First-principles data

Compound & Symmetry & Case & Theory & Remark & Result \\
\hline
cubic NbTaNa$_2$O$_6$ & Fm-3m & - & SCAN & doubtful & harmonic average of the effective mass of holes over crystal directions 1.601 m_e \\
MgCd3S4 & Pm & on the lattice of MgZn3S4 & DFT (r2SCAN) & - & harmonic average of the effective mass of holes over crystal directions 0.519 m_e \\
hexagonal ZrSiC$_2$ & P6$_3$mc & (0001)-plane biaxial strain: +2.4% & DFT (PBEsol) & - & harmonic average of the effective mass of holes over crystal directions 0.871 m_e; total energy per atom referenced to zero strain 14.04 meV per atom; ⟨σ$_∥$⟩ (tension positive) 7.090 GPa \\
monoclinic NbHfNO$_3$ & P2$_1$ & - & DFT (r2SCAN) & doubtful & harmonic average of the effective mass of holes over crystal directions 1.569 m_e \\
trigonal GaBP$_2$ & P3m1 & - & DFT (PBEsol) & doubtful: the gap is so narrow that the bands may be inverted & harmonic average of the effective mass of holes over crystal directions 0.324 m_e \\
monoclinic Sn$_2$GeSiO$_8$ & Pm & (001)-plane biaxial strain: +1.5%, cell clamped out of plane & DFT (PBEsol) & - & harmonic average of the effective mass of holes over crystal directions 1.528 m_e; total energy per atom referenced to zero strain 6.592 meV per atom; ⟨σ$_∥$⟩ (tension positive) 7.140 GPa \\
Mg2AsCl & P3m1 & - & DFT (PBE) & doubtful & harmonic average of the effective mass of holes over crystal directions 0.295 m_e \\
orthorhombic Zn$_2$CdMgO$_4$ & Amm2 & under uniaxial strain of -1.6% in the [010] direction & DFT (PBEsol) & - & harmonic average of the effective mass of holes over crystal directions 0.507 m_e; total energy per atom referenced to zero strain 1.055 meV per atom; longitudinal stress in uniaxial tension (+) or compression (−) -1.435 GPa \\
cubic SnHfSr$_2$O$_6$ & Fm-3m & external pressure of 6 GPa & DFT (r2SCAN) & - & harmonic average of the effective mass of holes over crystal directions 1.161 m_e \\
Si2GeO6 & C2 & - & mBJ & doubtful & harmonic average of the effective mass of holes over crystal directions 4.275 m_e \\
In7P5As2 & C2 & C2 order with 48% unlike pairs & DFT (PBE) & - & harmonic average of the effective mass of holes over crystal directions 0.069 m_e \\
cubic ZnRbF$_3$ & - & (111)-plane biaxial strain: +1.5% & PW91 & doubtful & harmonic average of the effective mass of holes over crystal directions 1.171 m_e \\
monoclinic ordered Ge$_{0.25}$Si$_{0.75}$O$_2$ & C2 & (001)-plane biaxial strain: -1.2% & DFT (PBEsol) & - & harmonic average of the effective mass of holes over crystal directions 2.411 m_e; total energy per atom referenced to zero strain 1.143 meV per atom; ⟨σ$_∥$⟩ (tension positive) -0.613 GPa \\
tetragonal ordered Hf$_{0.5}$Zr$_{0.5}$O$_2$ & P-4m2 & applied [110]–[001] shear of +1.12% & AM05 & doubtful & harmonic average of the effective mass of holes over crystal directions 1.191 m_e \\
monoclinic GeSi$_2$N$_4$ & Cc & +1% strain along [010], no Poisson relaxation & DFT (PBE) & doubtful & harmonic average of the effective mass of holes over crystal directions 1.354 m_e \\
AlN & - & sheet & DFT (PBEsol) & - & harmonic average of the effective mass of holes over crystal directions 1.463 m_e \\
monoclinic ordered Sn$_{0.5}$Si$_{0.5}$O$_2$ & P2$_1$/c & - & DFT (PBEsol) & doubtful & harmonic average of the effective mass of holes over crystal directions 2.039 m_e \\
monoclinic PbK$_2$GeO$_4$ & C2 & - & mBJ & doubtful & harmonic average of the effective mass of holes over crystal directions 4.553 m_e \\
monoclinic PbSnSSe & Pm & under uniaxial strain of -2.25% in the [010] direction & DFT (LDA) & doubtful: the gap is so narrow that the bands may be inverted & harmonic average of the effective mass of holes over crystal directions 0.341 m_e \\
B3 AlAs & - & applied [001]–[110] shear of +4.5% & DFT (LDA) & - & harmonic average of the effective mass of holes over crystal directions 0.238 m_e; total energy per atom referenced to zero strain 7.585 meV per atom; τ$_{shear}$ 2.410 GPa \\
cubic Li$_2$S & - & - & DFT (PBE) & - & harmonic average of the effective mass of holes over crystal directions 0.732 m_e \\
Zn4S2SeTe & P1 & P1 order with 58% unlike pairs & DFT (PBE) & - & harmonic average of the effective mass of holes over crystal directions 0.261 m_e; energy relative to the ordered Cm structure 5.693 meV per atom \\
trigonal ordered ZnS$_{0.875}$Se$_{0.125}$ & P3m1 & - & DFT (PBEsol) & - & harmonic average of the effective mass of holes over crystal directions 0.419 m_e \\
orthorhombic HfAl$_2$CaO$_6$ & Imm2 & - & GLLB-SC & - & harmonic average of the effective mass of holes over crystal directions 1.401 m_e \\
rhombohedral Ga$_2$YLaO$_6$ & R32 & external pressure of 10 GPa & DFT (LDA) & - & harmonic average of the effective mass of holes over crystal directions 1.555 m_e \\
cubic SnSrO$_3$ & Pm-3m & external pressure of 20 GPa & DFT (PBEsol) & doubtful & harmonic average of the effective mass of holes over crystal directions 0.915 m_e \\
ordered GaSe$_{0.5}$S$_{0.5}$ & - & sheet & DFT (r2SCAN) & - & harmonic average of the effective mass of holes over crystal directions 2.490 m_e \\
monoclinic ScY$_2$Ba$_4$SbSe$_{10}$ & Cm & - & DFT (PBEsol) & - & harmonic average of the effective mass of holes over crystal directions 1.849 m_e \\
orthorhombic IF$_3$ & Cmc2$_1$ & applied [001]–[010] shear of +1.5% & DFT (LDA) & - & harmonic average of the effective mass of holes over crystal directions 1.403 m_e \\
monoclinic In$_3$Sc$_2$YN$_6$ & C2/m & (010)-plane biaxial strain: +0.5% & DFT (PBEsol) & doubtful & harmonic average of the effective mass of holes over crystal directions 0.675 m_e \\
monoclinic Y$_2$GeSiO$_7$ & Cm & under uniaxial strain of +1% in the [001] direction & DFT (PBEsol) & doubtful & harmonic average of the effective mass of holes over crystal directions 3.073 m_e \\
Ba3SeTe2 & P-6m2 & - & DFT (PBE) & - & harmonic average of the effective mass of holes over crystal directions 0.451 m_e; G$_H$ 15.78 GPa; Young's modulus (Voigt–Reuss–Hill average) 40.20 GPa; single-crystal elastic constant C11 46.80 GPa; single-crystal elastic constant C12 20.30 GPa \\